DFT results

Compound	Symmetry	Case	Theory	Result
Ni2Si3	P6_3/mmc	at the lattice parameters of Pt2Si3	r2SCAN	lowest zone-center optical phonon frequency (negative if imaginary) 12.94 1/cm
Mg2TiSnO6	R3	-	PBEsol	bulk modulus B 158 GPa